| Crystal | Space group | Method | Remark | Result |
|---|---|---|---|---|
| MgNi7B3 | I41/amd, no. 141 | r2SCAN | - | mean Mg Bader volume 5.1 Å³; mean Ni Bader volume 11.1 Å³; mean B Bader volume 7.5 Å³ |
| Tl2Ca2RuO6 | C2/m | r2SCAN | - | μ_0M 0.13 T; spin polarization at E_F 99 % |
| AgCuInF6 | C2/c | r2SCAN+U | - | largest sphere-integrated spin magnetic moment 0.81 Bohr magnetons |
| MnTa4S10 | R3m, no. 160 | r2SCAN+rVV10 | - | calculated energy gap including spin-orbit interaction 0.00 eV |
| Ca2Au2Bi | P4/mbm | r2SCAN+rVV10 | - | Ca 3d projected DOS at the Fermi level (states/eV per Ca atom) 0.23; Au 5d projected DOS at the Fermi level (states/eV per Au atom) 0.030; Bi 6s projected DOS at the Fermi level (states/eV per Bi atom) 0.029; Bi 6p projected DOS at the Fermi level (states/eV per Bi atom) 0.47 |
| SrLaAuSe3 | P21/m, no. 11 | r2SCAN+rVV10 | - | occupied Se 4p band centre relative to the VBM -2.48 eV |
| Ca3TaO6 | R-3, no. 148 | r2SCAN | - | density of states at the Fermi level with spin-orbit coupling 0.76 per eV per atom; binding energy per atom relative to free atoms (SOC included) 6.14 eV/atom |
| Ca5V3O13 | P63/m, no. 176 | HSE06 | - | calculated energy band gap 3.43 eV |
| SrIn4S7 | Pmmn, no. 59 | r2SCAN+rVV10 | - | average Bader charge of Sr 1.63 e; average Bader charge of In 1.37 e; average Bader charge of S -1.02 e |
| Pd2Cu2Au | C2/m, no. 12 | r2SCAN | - | interband imaginary permittivity ε″ at 3 eV 10; interband imaginary permittivity ε″ at 5 eV 5.2 |
| K2AgLaCl6 | P21/c, no. 14 | r2SCAN+rVV10 shifted to the HSE06 gap | - | refractive index n for 589 nm light polarised at 25° to the c axis 1.73; refractive index for 589 nm light polarised at an angle of 58° to the a-axis 1.74; refractive index at 589 nm for light polarized along b 1.74 |
| Co2MnGa | P4/mmm | r2SCAN | - | L* 74; redness (a*) 4; b* -6; chroma (C*_ab) 7 |
| ZrIr | Cmcm, no. 63 | r2SCAN | - | real permittivity ε′ at 633 nm 5.2; absorptive part ε_2 of the complex permittivity for 633 nm light 25 |
| Rb2Sn2O3 | R-3m | r2SCAN | - | bulk modulus B_0 30 GPa |
| C13H14CoN2O8S2 | P-1, no. 2 | r2SCAN+rVV10 | - | EFG V_zz (Co) 12.0 ×10²¹ V/m²; asymmetry parameter η of the Co EFG tensor 0.52; Co quadrupolar coupling constant C_Q (absolute value) 122 MHz; max. NQR freq. (Co) 25.3 MHz |
| MnPd6Zn5 | Cmmm | r2SCAN | metallic, and in good metals electrons carry most of the heat | Pugh ratio (K/G) 2.62; longitudinal wave velocity 4.86 km/s; v_t 2.44 km/s; average acoustic velocity 2.74 km/s; Θ_D 338 K; minimum lattice thermal conductivity 0.93 W m⁻¹ K⁻¹ |